Computed values

At the r2SCAN+rVV10 level, tetrakis(dimethylamido)hafnium adsorbed on a full inhibitor layer of phenylphosphonic acid (bound by PhPO3H2 + OH* → PC6H5O3* + H* + H2O; 3.3 per nm²), less one molecule per cell, on amorphous HfO2 with 6.7 OH per nm² (1.19 nm² cell) (remark: one patch of a glass that a learned potential made) shows a smallest separation between an Hf atom of the molecule and an H atom of an inhibitor of 2.96 angstrom, a z(Hf, precursor) − z(top heavy atom, undisturbed layer) of 0.0 angstrom and an adsorbate net charge from Bader analysis of 0.01 e.

At the r2SCAN+rVV10 level, HfCl4 adsorbed on a full inhibitor layer of benzoic acid (bound by PhCOOH → C7H5O2* + ½ H2; 5.4 per nm²), less one molecule per cell, on bare Cu(111) slab (1.48 nm² cell) shows a smallest separation between an Hf atom of the molecule and an H atom of an inhibitor of 3.46 angstrom, a z(Hf, precursor) − z(top heavy atom, undisturbed layer) of 3.2 angstrom and an adsorbate net charge from Bader analysis of 0.01 e.

According to r2SCAN+rVV10, (cyclopentadienyl)tris(dimethylamido)hafnium adsorbed on a full inhibitor layer of 1-octanethiol (bound by OctSH → C8H17S* + ½ H2; 5.7 per nm²) on bare Ru(0001) slab (1.57 nm² cell) has a smallest separation between an Hf atom of the molecule and an H atom of an inhibitor of 3.40 angstrom, a z(Hf, precursor) − z(top heavy atom, undisturbed layer) of 3.9 angstrom and an adsorbate net charge from Bader analysis of 0.01 e.